First-principles data

MgHgAl4O8 [F-43m] | DFT (LDA) (remark: doubtful: it includes the strain energy of another functional's geometry) | energy of formation -2.90 eV/atom
Ti2ZrPb3O9 [No. 25] | WC | energy of formation -2.53 eV/atom
Ti3SrBa2O9 [No. 38] | MACE-MPA-0 (machine-learned potential) | energy of formation -3.25 eV/atom
ZnCuMg2O4 [No. 99] | AM05 (remark: doubtful: it includes the strain energy of another functional's geometry) | energy of formation -1.81 eV/atom
GaNiTi [No. 189] | DFT (PBEsol) | energy of formation -0.60 eV/atom
ordered Mg0.375Cd0.125Zn0.5O [No. 6] | SevenNet-0+D3(BJ) (machine-learned potential) | energy of formation -1.89 eV/atom
CuSnCdO3 [No. 25] | DFT (PBE) (remark: doubtful: it includes the strain energy of another functional's geometry) | energy of formation -0.84 eV/atom
NbTi4N5 [No. 12] | DFT (PBEsol) | energy of formation -1.81 eV/atom
Sn3NbS8 [No. 166] | DFT (r2SCAN) | energy of formation -0.62 eV/atom
Si2CGe [No. 8] | SevenNet-l3i5 (machine-learned potential) (remark: doubtful: it relaxed to a cell whose proportions differ from the given one's by over 8%) | energy of formation 0.10 eV/atom
BiSbTe3 [Pnma] | DFT (PBEsol) | energy of formation -0.12 eV/atom
GaTa4Te4Se4 [No. 216] | DFT (PBEsol) | energy of formation -0.59 eV/atom